r²SCAN+rVV10 run on In2O3(111) (bixbyite, clean surface), Cl atom (bonded to 2 In of the surface) of the adsorbed product of the step HfCl4 → HfCl3* + Cl*, coverage 0.56 per nm² (remark: the product may have lower forms) finished: length of the shortest bond from chlorine to surface indium = 2.57 Å, longest Cl–In bond length to the surface = 2.82 Å, z − z(top heavy atom of the adsorbate-free surface) = 0.9 Å